| Compound | Case | Theory | Remark | ¹⁷O NMR quadrupolar coupling parameter C_Q [MHz] | Quadrupolar asymmetry parameter η_Q |
|---|---|---|---|---|---|
| InGaZnO₄ quenched into the amorphous state at 3 K ps⁻¹ | O atom (bonded to 3 In and 1 Zn; 3.52 Å from the defect) at interstitial H (charge -1; as a hydroxyl; nearest metals In at 2.3 Å, Ga at 2.5 Å, In at 2.5 Å, Ga at 2.8 Å and Zn at 3.0 Å) | r2SCAN | such values missed their lab check; a learned potential made the glass; metals trap two of the electrons, and in HSE06 such forms are almost never as stable as charge +1 | -2.57 | 0.40 |